DFT results

4H-SiC [P6$_{3}$mc], copper-for-carbon substitution, 4H polytype, quasi-cubic (k) C site, charge +3, Cu relaxed off the site, no free-carrier scattering, 1e20 defects/cm³ by HSE06 (partly with r2SCAN force constants) + T-matrix and Boltzmann transport (remark: the same calculation in r2SCAN missed its lab check on dopants that give free carriers; the defect's scattering is probably a little low; from a small supercell, whose images affect the defect strongly) -> mean phonon-defect scattering rate τ⁻¹ at a frequency of 2 THz 2.3 ns⁻¹, mean phonon-defect scattering rate τ⁻¹ at a frequency of 3 THz 410 ns⁻¹, mean phonon-defect scattering rate τ⁻¹ at a frequency of 4 THz 160 ns⁻¹, mean phonon-defect scattering rate τ⁻¹ at a frequency of 6 THz 54 ns⁻¹, mean phonon-defect scattering rate τ⁻¹ at a frequency of 8 THz 150 ns⁻¹, mean phonon-defect scattering rate τ⁻¹ at a frequency of 12 THz 180 ns⁻¹